Computed values

When VSiC2 in Pmn21 (on the lattice of WSiC2) is calculated with PBEsol, the magnetic moment per atom is 0.09 μ_B/atom.
When TlCu3SeS in C2/m is calculated with PET-OMat-S (machine-learned potential), the Debye temperature derived from elastic moduli is 155.7 K.